Simulation summary

* tetragonal SrMg2IrGa intermetallic (P4/mmm): r2SCAN density of electronic states at εF 0.31 per eV per atom
* PrRh2Si2 (I4/mmm): r2SCAN density of electronic states at εF 0.51 per eV per atom
* monoclinic CoTi6N3 (cobalt titanium nitride) (P21/m): r2SCAN 3d-projected electron count per Co site in the occupied bands 7.8, occupied Co 3d band center relative to the Fermi level -2.06 eV, 3d-projected electron count per Ti site in the occupied bands 2.7, occupied Ti 3d band center relative to the Fermi level -2.25 eV, 2p-projected electron count per N site in the occupied bands 4.2, occupied N 2p band center relative to the Fermi level -5.29 eV
* rhombohedral NiCo3Cr8S16 (nickel cobalt chromium sulfide) (R3m): r2SCAN net magnetization 0.00 μB/atom